Calculated properties

| compound | symmetry | functional | result |
|---|---|---|---|
| rhombohedral MgTi3O6 | No. 148 | r²SCAN+U | net magnetic moment 0.00 μB per atom |
| LaNiB | P21/c | r²SCAN | density 6.94 g/cm³; energy above competing phases 27 meV/atom; cohesive energy 5.33 eV/atom; states at Fermi level 0.23 per eV per atom |